Calculated properties

Formula	Symmetry	System	Method	Remark	Result
tetragonal Hf$_{2}$ZrPd$_{9}$	#123	-	hybrid DFT (HSE06)	doubtful: the average over energy may be far from the value at the Fermi level itself, and can even change the other way	density of states within about 0.4 eV of the Fermi level 0.347 states/eV per atom
Al3P2As	Pm	neutral Li interstitial, 48-atom cell, from the pure elements	SG4	doubtful: the k-mesh, or the interpolation on it, may be too coarse	formation energy -0.1 eV